Task: estimate the r2SCAN result for PtNi<sub>6</sub>Cu (#123).
Answer: electronic density of states near the Fermi level (within about 0.4 eV) 1.050 states/eV per atom, spin polarisation in the vicinity of the Fermi level -68.85 % and largest local spin magnetic moment μ<sub>spin</sub> 0.783 μB

Task: estimate the r2SCAN result for Te at the Bi position in α-bismuth iron oxide (1-in-6 replacement).
Answer: cell parameter a 5.609 Å, c-axis length 13.93 Å, average distance from the impurity site to the 6 nearest atoms 2.260 Å and relative change in volume per atom 1.583 %